Simulation summary

CsGeSe3 (P-1), on the lattice of CsSnSe3 by DSH → theoretical lowest direct bandgap 2.590 eV